Computed values

- TiTaRe4 [F-43m]: r²SCAN ΔHf -0.2 eV per atom
- CaCoRuSiGe [P4mm], superlattice with 2/2 periodicity: GGA-PBEsol ΔHf -0.6 eV per atom
- Ti2CoAl2 [I4mm]: MACE-MPA-0 (machine-learned potential) ΔHf -0.4 eV per atom
- MnNiS2 [P-4m2]: rev-vdW-DF2 ΔHf -0.6 eV per atom
- CrIr3 [Pm-3m]: HSE (remark: doubtful: it includes the strain energy of another functional's geometry) ΔHf -0.2 eV per atom
- Cs2Al2BiAsH2 [P3m1], superlattice with 2/2 periodicity: HSE ΔHf -0.4 eV per atom
- YNi2SiGe [Pma2], superlattice with 2/2 periodicity: MACE-MPA-0 (machine-learned potential) ΔHf -0.8 eV per atom
- NaCaSb [F-43m]: r2SCAN+D3(BJ) ΔHf -1.0 eV per atom